DFT results

DD-r2SCAN + one-dimensional multiphonon theory with HSE06 coupling gives silver at an interstitial site (Ag_{i}) in beta-Si3N4 (space group P6_3/m) (total magnetic moment 0 μB for q = -1 and 1 μB for q = -2) (remark: one charge is never the lowest (negative U); from an extrapolated curve; such values missed their lab check badly, and real capture can be far faster) a direct MPE electron capture cross section at 300 K (initial charge -1) of 1e-23 cm².
rev-vdW-DF2//r2SCAN+rVV10 predicts that the reaction O(g) → O(surface) on monolayer MoS2 with 5.7 O per nm² adsorbed (surface area of 1.40 nm² per cell) (remark: not checked against measurements; a rebuilt layer, which a real surface needn't reach) has a ΔEr averaged over coverage from 0 to this value of -4.13 eV.
DFT-r2SCAN gives F occupying the oxygen site in underdense a-InGaZnO4 (ρ = 5.24 g cm⁻³) (charge -1, as a fluoride ion, with two electrons trapped near it, with F bonded to Zn at 2.03 Å, In at 2.11 Å) (remark: a learned potential made the glass) a wavenumber of the highest harmonic normal mode of the defect in a frozen host of 403 1/cm and a Bader charge of that F of -0.80 e.
DFT (LDA) predicts that Ba-doped, O-deficient tetragonal ZrO2 (P42/nmc) with Ba on 3.12% of cation sites and compensating vacancies on 1.56% of O sites (epitaxially strained to the (001) plane of the polar phase at +1% biaxial strain, in its own lowest-energy orientation, single Zr31BaO63 SQS) (remark: the same calculation in r2SCAN+rVV10 missed its lab check; the tetragonal cell is distorted, and is tetragonal only on average) has a relative energy (polar Pca2_1 film = 0) of 26.9 meV per formula unit.